Simulation summary

Formula	Case	Method	Shortest In-In distance within the cluster [Å]	Shortest distance to a surface Ru atom [Å]	Net Bader charge on the cluster [e]	Net Hirshfeld spin moment on the cluster [μB]	Adhesion energy against the free cluster frozen in this shape (positive if bound) [eV]
a 3-atom In cluster on bare RuAl(110)	lowest heaped or upright form	GGA-PBEsol	2.91	2.57	0.57	0.0	5.96